DFT results

Be<sub>2</sub>CuScTe<sub>4</sub> (I-42m, #121) | GGA-PBEsol | C<sub>13</sub> 48.12 GPa | C<sub>33</sub> 91.08 GPa | C<sub>44</sub> 16.33 GPa | ν (Hill average) 0.363 | aggregate compressional wave velocity V<sub>P</sub> 3.841 km/s | polycrystalline transverse sound velocity 1.779 km/s
CrTiSiC<sub>3</sub> (P3m1, #156), with the lattice vectors of WTiSiC<sub>3</sub> | GGA-PBEsol | C<sub>13</sub> 66.14 GPa | C<sub>33</sub> 270.6 GPa | C<sub>44</sub> 9.92 GPa | highest spin magnetic moment among all atomic sites 1.522 μB | ν (Hill average) 0.366
RuSn2 (P4/mmm) | GGA-PBEsol | C<sub>13</sub> 57.25 GPa | C<sub>33</sub> 247.6 GPa | C<sub>44</sub> 34.90 GPa | ν (Hill average) 0.304 | aggregate compressional wave velocity V<sub>P</sub> 4.394 km/s | polycrystalline transverse sound velocity 2.330 km/s
AlNiO<sub>3</sub> (R3c, #161), with the lattice vectors of TiNiO<sub>3</sub> | GGA-PBEsol | C<sub>13</sub> 56.61 GPa | C<sub>33</sub> 276.4 GPa | C<sub>44</sub> 61.90 GPa | highest spin magnetic moment among all atomic sites 0.752 μB | ν (Hill average) 0.258 | aggregate compressional wave velocity V<sub>P</sub> 7.192 km/s
W<sub>2</sub>CoPt<sub>2</sub>Ni (P4mm, #99) | r²SCAN | C<sub>13</sub> 213.3 GPa | C<sub>33</sub> 368.2 GPa | C<sub>44</sub> 162.6 GPa | highest spin magnetic moment among all atomic sites 2.036 μB | ν (Hill average) 0.292 | aggregate compressional wave velocity V<sub>P</sub> 4.961 km/s
ZrIr2Au (P4/mmm) | vdW-DF-cx | C<sub>13</sub> 208.2 GPa | C<sub>33</sub> 367.9 GPa | C<sub>44</sub> 156.1 GPa | ν (Hill average) 0.295 | aggregate compressional wave velocity V<sub>P</sub> 4.915 km/s | polycrystalline transverse sound velocity 2.649 km/s
Cu<sub>2</sub>Pt (P-3m1, #164) | LDA | C<sub>13</sub> 150.2 GPa | C<sub>33</sub> 356.5 GPa | C<sub>44</sub> 62.92 GPa | ν (Hill average) 0.337 | aggregate compressional wave velocity V<sub>P</sub> 4.944 km/s | polycrystalline transverse sound velocity 2.451 km/s
ordered Mg<sub>0.8</sub>Zn<sub>0.2</sub>Te (R3m, #160) | GGA-PBEsol | C<sub>13</sub> 26.34 GPa | C<sub>33</sub> 65.65 GPa | C<sub>44</sub> 10.76 GPa | ν (Hill average) 0.347 | aggregate compressional wave velocity V<sub>P</sub> 3.686 km/s | polycrystalline transverse sound velocity 1.782 km/s
TiCoPtAl (I-4m2, #119) | GGA-PBEsol | C<sub>13</sub> 172.3 GPa | C<sub>33</sub> 299.4 GPa | C<sub>44</sub> 90.90 GPa | ν (Hill average) 0.333 | aggregate compressional wave velocity V<sub>P</sub> 5.505 km/s | polycrystalline transverse sound velocity 2.758 km/s
Ca<sub>3</sub>SbBrCl<sub>2</sub> (P4/mmm, #123) | GGA-PBEsol | C<sub>13</sub> 10.71 GPa | C<sub>33</sub> 85.93 GPa | C<sub>44</sub> 15.57 GPa | ν (Hill average) 0.239 | aggregate compressional wave velocity V<sub>P</sub> 4.532 km/s | polycrystalline transverse sound velocity 2.654 km/s
LiAg2TaSe4 (P-42m) | AM05 | C<sub>13</sub> 5.34 GPa | C<sub>33</sub> 28.35 GPa | C<sub>44</sub> 4.34 GPa | ν (Hill average) 0.293
Ba<sub>5</sub>Bi<sub>2</sub>OSe (P4/mmm, #123) | r²SCAN | C<sub>13</sub> 19.31 GPa | C<sub>33</sub> 65.29 GPa | C<sub>44</sub> 17.76 GPa | ν (Hill average) 0.251 | aggregate compressional wave velocity V<sub>P</sub> 3.292 km/s | polycrystalline transverse sound velocity 1.899 km/s
MnRu<sub>5</sub>Ga<sub>4</sub> (P4/mmm, #123), with the lattice vectors of MnCo<sub>5</sub>Ga<sub>4</sub> | r²SCAN | C<sub>13</sub> 330.4 GPa | C<sub>33</sub> 609.5 GPa | C<sub>44</sub> 216.7 GPa | highest spin magnetic moment among all atomic sites 2.765 μB | ν (Hill average) 0.315 | aggregate compressional wave velocity V<sub>P</sub> 7.376 km/s
ordered W<sub>0.5</sub>Mo<sub>0.5</sub>Co (P4/mmm, #123) | GGA-PBEsol | C<sub>13</sub> 195.2 GPa | C<sub>33</sub> 468.2 GPa | C<sub>44</sub> 180.1 GPa | ν (Hill average) 0.299 | aggregate compressional wave velocity V<sub>P</sub> 6.039 km/s | polycrystalline transverse sound velocity 3.234 km/s
YGaCO (R-3m, #166) | r²SCAN | C<sub>13</sub> 96.02 GPa | C<sub>33</sub> 259.9 GPa | C<sub>44</sub> 93.56 GPa | ν (Hill average) 0.235 | aggregate compressional wave velocity V<sub>P</sub> 7.187 km/s | polycrystalline transverse sound velocity 4.228 km/s
BaBiSbO<sub>6</sub> (P312, #149), with the lattice vectors of BaBiAsO<sub>6</sub> | r²SCAN | C<sub>13</sub> 82.13 GPa | C<sub>33</sub> 128.1 GPa | C<sub>44</sub> 42.37 GPa | ν (Hill average) 0.361 | aggregate compressional wave velocity V<sub>P</sub> 5.056 km/s | polycrystalline transverse sound velocity 2.355 km/s
SiI3 (R-3) | vdW-DF2 | C<sub>13</sub> 4.78 GPa | C<sub>33</sub> 20.78 GPa | C<sub>44</sub> 3.82 GPa | ν (Hill average) 0.276
Zr<sub>2</sub>MoAu (P4/mmm, #123) | GGA-PBEsol | C<sub>13</sub> 118.5 GPa | C<sub>33</sub> 194.7 GPa | C<sub>44</sub> 37.59 GPa | ν (Hill average) 0.371 | aggregate compressional wave velocity V<sub>P</sub> 4.479 km/s | polycrystalline transverse sound velocity 2.030 km/s
Co<sub>4</sub>Ga<sub>3</sub>Sn (R-3m, #166) | GGA-PBEsol | C<sub>13</sub> 132.8 GPa | C<sub>33</sub> 238.0 GPa | C<sub>44</sub> 68.84 GPa | highest spin magnetic moment among all atomic sites 0.595 μB | ν (Hill average) 0.330 | aggregate compressional wave velocity V<sub>P</sub> 5.361 km/s
hexagonal Cs2AgCuTe2 (P-6m2) | GGA-PBEsol | C<sub>13</sub> 11.55 GPa | C<sub>33</sub> 37.44 GPa | C<sub>44</sub> 12.90 GPa | ν (Hill average) 0.266 | aggregate compressional wave velocity V<sub>P</sub> 3.014 km/s | polycrystalline transverse sound velocity 1.701 km/s
TiFeIr6 (P-6m2) | GGA-PBEsol (remark: not the ground state) | C<sub>13</sub> 185.0 GPa | C<sub>33</sub> 595.8 GPa | C<sub>44</sub> 131.4 GPa | highest spin magnetic moment among all atomic sites 2.060 μB | ν (Hill average) 0.275 | aggregate compressional wave velocity V<sub>P</sub> 5.296 km/s
CaYSe<sub>2</sub> (R-3m, #166) | r²SCAN | C<sub>13</sub> 46.58 GPa | C<sub>33</sub> 106.3 GPa | C<sub>44</sub> 56.55 GPa | ν (Hill average) 0.238 | aggregate compressional wave velocity V<sub>P</sub> 5.062 km/s | polycrystalline transverse sound velocity 2.970 km/s
MnCo<sub>3</sub>Al<sub>2</sub> (P4/mmm, #123) | GGA-PBEsol | C<sub>13</sub> 153.8 GPa | C<sub>33</sub> 295.4 GPa | C<sub>44</sub> 150.0 GPa | highest spin magnetic moment among all atomic sites 2.599 μB | MAE per atom (> 0 for easy axis) 0.001 meV per atom | volumetric magnetocrystalline anisotropy K<sub>mc</sub> (positive for easy axis, negative for easy plane) 0.018 MJ/m³
ordered MoZrS<sub>2.5</sub>Te<sub>1.5</sub> (P3m1, #156), with the lattice vectors of Mo<sub>2</sub>W<sub>2</sub>S<sub>5</sub>Te<sub>3</sub> | r2SCAN+rVV10 | C<sub>13</sub> 24.02 GPa | C<sub>33</sub> 82.80 GPa | C<sub>44</sub> 11.51 GPa | highest spin magnetic moment among all atomic sites 0.355 μB | ν (Hill average) 0.338